{"formula": "NiMg5", "sg": "P4/mmm", "xc": "HSE06", "remark": "without LO-TO splitting", "ω_max(Γ) [1/cm]": 284}
{"formula": "Ru2Ta", "sg": "P63/mmc", "xc": "r²SCAN+SOC", "E_form [eV/atom]": -0.20}
{"formula": "W3MoSe2Te6", "sg": "P3m1", "xc": "r²SCAN+rVV10", "length of lattice vector a [angstrom]": 3.474, "c-axis length [angstrom]": 27.93, "density [g/cm^3]": 8.937, "mean nearest-neighbour distance [angstrom]": 2.676, "minimum first-shell coordination distance d_min of W [angstrom]": 2.571, "maximum first-shell W–neighbour separation r_max [angstrom]": 2.712}
{"formula": "SnCd2S2Te", "sg": "P3m1", "xc": "r2SCAN", "electron effective mass m* [m_e]": 0.28}
{"formula": "ordered InP0.25As0.25Sb0.5", "sg": "P-4m2", "xc": "HISS+SOC", "electron effective mass m* [m_e]": 0.04}
{"formula": "Hf3Se2S3Te", "sg": "P1", "xc": "PET-OMat-S+D3(BJ) (machine-learned potential)", "G_Hill [GPa]": 25.38, "Young's modulus E in the Hill approximation [GPa]": 60.64, "highest phonon frequency at q = 0 for the cell used in the calculation [1/cm]": 303.4, "mixing enthalpy with respect to R3 Hf3Se5Te and R3 Hf3S5Te [meV/atom]": 0.653, "Poisson's ratio (Hill)": 0.195}
{"formula": "ordered Ba0.5Sr0.5AlGaO4", "sg": "P-3", "xc": "r²SCAN+D4", "remark": "doubtful: the cell and its end members may not have kept one structure", "mixing enthalpy with respect to P-31m BaSrAl4O8 and P-31m BaSrGa4O8 [meV/atom]": 0.473}
{"formula": "Ta2TiMoP4", "sg": "P3m1", "xc": "PBEsol", "K0 [GPa]": 199}
{"formula": "Cu2Rh", "sg": "C2/m", "xc": "MS1", "average volume per atom [Å^3/atom]": 12.2}
{"formula": "PtCoGeSi", "sg": "Pmc21", "xc": "PBEsol", "mean density of states in a window of roughly ±0.2 eV centred on EF [states/eV per atom]": 0.239, "G_Hill [GPa]": 89.18, "Young's modulus E in the Hill approximation [GPa]": 230.5, "Poisson's ratio (Hill)": 0.293, "polycrystalline longitudinal sound velocity [km/s]": 5.330, "transverse sound velocity vt of the polycrystalline aggregate [km/s]": 2.886}
{"formula": "HfBa2OS3", "sg": "Immm", "xc": "HSE06", "calculated bandgap [eV]": 2.62}
{"formula": "PdTa", "sg": "P4/mmm", "xc": "HSE06", "mean density of states in a window of roughly ±0.2 eV centred on EF [states/eV per atom]": 0.557, "mean carrier speed at the Fermi energy [10⁵ m/s]": 6.612, "G_Hill [GPa]": 75.59, "Young's modulus E in the Hill approximation [GPa]": 203.7, "elastic constant C11 [GPa]": 398.5, "elastic constant C12 [GPa]": 116.9}
{"formula": "SnPb2Cd2S5", "sg": "R3m", "xc": "PBEsol", "reciprocal of the direction-averaged inverse hole effective mass [m_e]": 0.468, "G_Hill [GPa]": 27.00, "Young's modulus E in the Hill approximation [GPa]": 71.66, "elastic constant C11 [GPa]": 103.2, "elastic constant C12 [GPa]": 52.31}
{"formula": "Si3Ge2Sn", "sg": "I-4m2", "case": "pressure: 1 GPa", "xc": "r2SCAN", "(V − V0)/V0 [%]": -1.256}
{"formula": "AlGa2Pd2", "sg": "P-3m1", "xc": "rSCAN", "calculated bandgap [eV]": 0.00}
{"formula": "PtZrS2Te2", "sg": "P3m1", "xc": "rVV10", "density [g/cm^3]": 6.440, "mean nearest-neighbour distance [angstrom]": 2.670, "length of lattice vector a [angstrom]": 3.861, "c-axis length [angstrom]": 12.10, "mean distance between the zirconium site and the 6 closest atoms [angstrom]": 2.633}
{"formula": "Cs2O8IBr", "sg": "I-4m2", "xc": "r²SCAN+D3(BJ)", "remark": "doubtful", "reciprocal of the direction-averaged inverse hole effective mass [m_e]": 4.721}
{"formula": "Ti2FeH2", "sg": "I4/mmm", "xc": "r2SCAN", "mean density of states in a window of roughly ±0.2 eV centred on EF [states/eV per atom]": 0.235}
{"formula": "AgNa2Br3", "sg": "Immm", "xc": "SevenNet-l3i5+D3(BJ) (machine-learned potential)", "E_form [eV/atom]": -1.33}
{"formula": "In3Al2GaN6", "sg": "C2/m", "xc": "PET-OMat-S (machine-learned potential)", "remark": "without LO-TO splitting", "ω_max(Γ) [1/cm]": 562}
{"formula": "Ca2SrSSe2", "sg": "Immm", "case": "(001)-plane biaxial strain: -3.6%, cell clamped out of plane", "xc": "LDA", "energy relative to the unstrained structure [meV/atom]": 30.98, "average in-plane stress (σxx + σyy)/2 (tensile > 0) [GPa]": -6.023}
{"formula": "TaTiMg2N4", "sg": "P2/m", "xc": "MS-PBEl", "remark": "doubtful: it includes the strain energy of another functional's geometry", "E_form [eV/atom]": -1.17}
{"formula": "ordered In0.5Ga0.5As0.5P0.5", "sg": "R3m", "xc": "vdW-DF-cx", "remark": "doubtful: it includes the strain energy of another functional's geometry", "mixing enthalpy with respect to R-3m InGaP2 and R-3m InGaAs2 [meV/atom]": 19.21}
{"formula": "PtCu", "sg": "P4/nmm", "xc": "LDA", "E_form [eV/atom]": -0.08}